Computed values

Q: What does RPBE//rev-vdW-DF2 give for adsorbed SiHCl3 on Si-terminated CoSi2(111) (remark: the same calculation in rev-vdW-DF2 missed its lab check)?
A: The adsorption energy (negative if bound) is 0.22 eV and the formation energy (against HCl(g), SiH4(g) and H2(g)) is -1.92 eV.

Q: What does r2SCAN+rVV10 give for SiH3(NiPr2) adsorbed on the clean AlN(10-10) surface (adsorbed without dissociation, 1.08/nm²) (remark: not checked against measurements; at best metastable, as a reacted form is lower in r2SCAN+rVV10)?
A: The adsorption energy (negative if bound) is -1.64 eV.